Calculated properties

When a free-standing (111) film of 8 cation layers cut from polar orthorhombic (Pca21) HfO2 (polar axis c, with 4 × (O replaced by 2 F) on each face per 45 Å² cell) is calculated with r2SCAN on r2SCAN+rVV10 geometries (remark: not checked against measurements; includes the effect of the field from its faces' net charge), the energy relative to the bulk monoclinic (P21/c) phase and free HF and H2O at 0 K is -117.1 meV per cation.